First-principles data

When the band of the bend of OH bonded to two La (the higher in wavenumber of 2 such; one mode per cell) on hydroxylated hexagonal La2O3(0001), with 10.0 OH per nm² (1.2 nm² cell) is calculated with PBEsol (remark: not checked against measurements; one of several forms of this termination), the infrared intensity (per cell, field normal to the surface) is 1.3 km/mol.